DFT results

the reaction Cu(dmap)2* → Cu(dmap)* + dmap* on Al-terminated θ-CuAl2(001) precovered with 15.9 Al per nm² (1.83 nm² cell, dmap: 1-dimethylamino-2-propoxide) was studied in harmonic transition-state theory on optB88-vdW//rev-vdW-DF2 (remark: the same calculation in rev-vdW-DF2 missed its lab check on clean surfaces' barriers; an adsorbed state may be short-lived; the surface itself rearranges; may be too fast, as any rise to the separated fragments isn't counted), where its log10(kf/s⁻¹) at 200 °C equals 9.9, its log10(kf/s⁻¹) at 300 °C equals 10.1 and its log10(kf/s⁻¹) at 400 °C equals 10.3.

Within harmonic transition-state theory on RPBE//rev-vdW-DF2, the surface reaction BOC(CH₃)(CHC(CH₃)(O))(ads) → acac(ads) + B(ads) on Ir(211) (acac: acetylacetonate) is found to have a log10(kf/s⁻¹) at 200 °C of 2.4, a log10(kf/s⁻¹) at 300 °C of 4.3, a log10(kf/s⁻¹) at 400 °C of 5.7 and a log₁₀(k_−1/s⁻¹), reverse step, per site with θ = 1 for each reacting adsorbate, T = 300 °C of 4.8.

Within harmonic transition-state theory on r²SCAN+rVV10//rev-vdW-DF2, the reaction CH2C(OH)CHCO* → CH2C(O)CHCO* + H* on Ru(0001) (remark: the same calculation in rev-vdW-DF2 missed its lab check on barriers) is found to have a log10(kf/s⁻¹) at 200 °C of 9.1, a log10(kf/s⁻¹) at 300 °C of 9.7, a log10(kf/s⁻¹) at 400 °C of 10.2, a log₁₀(k_−1/s⁻¹), reverse step, per site with θ = 1 for each reacting adsorbate, T = 300 °C of 3.6 and a log10 γ at 300 °C, γ = reaction probability per gas-surface collision of 0.0.

the reaction Ni(tmeda)Cl* + AlH3Cl* → NiH(tmeda)Cl* + AlH2Cl* on Al/Ni-terminated NiAl(110) (tmeda: tetramethylethylenediamine) was studied in harmonic transition-state theory on rev-vdW-DF2 (remark: this method missed its lab check on barriers; the path may rise further; only an estimate, as no saddle converged; further bonds break past the saddle), where its log10 of the site-normalized forward rate constant in s⁻¹ at unit coverages, 200 °C equals -11.4, its log10 of the site-normalized forward rate constant in s⁻¹ at unit coverages, 300 °C equals -7.0, its log10 of the site-normalized forward rate constant in s⁻¹ at unit coverages, 400 °C equals -4.0 and its log₁₀(k_−1/s⁻¹), reverse step, per site with θ = 1 for each reacting adsorbate, T = 300 °C equals -9.2.

Within harmonic transition-state theory on RPBE//rev-vdW-DF2, the reaction Rh(EtCp)(chd)* + O* → Rh(EtCp)* + cyclo[CH(O)CH2CH2CHCHCH]* on Rh(111) (chd: 1,3-cyclohexadiene) (remark: the path may rise further; only an estimate, as no saddle converged) is found to have a log10 of the site-normalized forward rate constant in s⁻¹ at unit coverages, 200 °C of 0.8, a log10 of the site-normalized forward rate constant in s⁻¹ at unit coverages, 300 °C of 2.8, a log10 of the site-normalized forward rate constant in s⁻¹ at unit coverages, 400 °C of 4.3 and a log₁₀(k_−1/s⁻¹), reverse step, per site with θ = 1 for each reacting adsorbate, T = 300 °C of -7.2.

Within harmonic transition-state theory on optB88-vdW//rev-vdW-DF2, the reaction Al(C2H5)* → Al* + C2H5* on Al/Ir-terminated IrAl(110) (remark: the same calculation in rev-vdW-DF2 missed its lab check on barriers; a much lower path may exist) is found to have a log10(kf/s⁻¹) at 200 °C of -3.9, a log10(kf/s⁻¹) at 300 °C of -1.1, a log10(kf/s⁻¹) at 400 °C of 0.9 and a log₁₀(k_−1/s⁻¹), reverse step, per site with θ = 1 for each reacting adsorbate, T = 300 °C of 6.0.

Within harmonic transition-state theory on RPBE//rev-vdW-DF2, the surface reaction Ta(NH₂)Br₃(a) → Ta(NH)Br₃(a) + H(a) on the N termination of ε-TaN(101̄1) is found to have a log10(kf/s⁻¹) at 200 °C of 3.4, a log10(kf/s⁻¹) at 300 °C of 5.1, a log10(kf/s⁻¹) at 400 °C of 6.3 and a log₁₀(k_−1/s⁻¹), reverse step, per site with θ = 1 for each reacting adsorbate, T = 300 °C of -3.6.

scission of surface-bound CCHCHCCCO into surface-bound CCHCHCC and CO on Mo(111) was studied in harmonic transition-state theory on optB88-vdW//rev-vdW-DF2 (remark: the same calculation in rev-vdW-DF2 missed its lab check on barriers; the barrier may be too low, as DFT didn't follow the whole path), where its log10(kf/s⁻¹) at 200 °C equals 6.7, its log10(kf/s⁻¹) at 300 °C equals 7.9, its log10(kf/s⁻¹) at 400 °C equals 8.7 and its log₁₀(k_−1/s⁻¹), reverse step, per site with θ = 1 for each reacting adsorbate, T = 300 °C equals 4.8.

Within harmonic transition-state theory on optB88-vdW//rev-vdW-DF2, the reaction TaH3(Cp)* → TaH2(Cp)* + H* on Si-terminated TaSi2(10-12) (remark: the same calculation in rev-vdW-DF2 missed its lab check on barriers; the surface itself rearranges) is found to have a log10(kf/s⁻¹) at 200 °C of 10.3, a log10(kf/s⁻¹) at 300 °C of 10.8, a log10(kf/s⁻¹) at 400 °C of 11.2 and a log₁₀(k_−1/s⁻¹), reverse step, per site with θ = 1 for each reacting adsorbate, T = 300 °C of 5.6.

Within harmonic transition-state theory on optB88-vdW//rev-vdW-DF2, SiH₃OCH(CH₃)₂(ads) → CH₃CH(CH₃)O(ads) + SiH₃(ads) on C49-TiSi₂(021) (Si termination, a < c < b) (remark: the same calculation in rev-vdW-DF2 missed its lab check on barriers; DFT didn't follow the whole path) is found to have a log10(kf/s⁻¹) at 200 °C of 4.0, a log10(kf/s⁻¹) at 300 °C of 5.4, a log10(kf/s⁻¹) at 400 °C of 6.5, a log₁₀(k_−1/s⁻¹), reverse step, per site with θ = 1 for each reacting adsorbate, T = 300 °C of -5.2 and a log10 γ at 300 °C, γ = reaction probability per gas-surface collision of -6.4.

CHCHCHCHCH* + O* -> CHCHCHCCH* + OH* on Cu (111) was studied in harmonic transition-state theory on rev-vdW-DF2 (remark: this method missed its lab check on barriers), where its log10 of the site-normalized forward rate constant in s⁻¹ at unit coverages, 200 °C equals 1.8, its log10 of the site-normalized forward rate constant in s⁻¹ at unit coverages, 300 °C equals 3.8, its log10 of the site-normalized forward rate constant in s⁻¹ at unit coverages, 400 °C equals 5.3 and its log₁₀(k_−1/s⁻¹), reverse step, per site with θ = 1 for each reacting adsorbate, T = 300 °C equals 1.5.

SiCH₂CHCH₂* → CH₂CHCH₂* + Si* on the (111) face of CoSi₂ terminated by Si was studied in harmonic transition-state theory on optB88-vdW//rev-vdW-DF2 (remark: the same calculation in rev-vdW-DF2 missed its lab check on barriers), where its log10(kf/s⁻¹) at 200 °C equals 7.7, its log10(kf/s⁻¹) at 300 °C equals 8.5, its log10(kf/s⁻¹) at 400 °C equals 9.1 and its log₁₀(k_−1/s⁻¹), reverse step, per site with θ = 1 for each reacting adsorbate, T = 300 °C equals 11.3.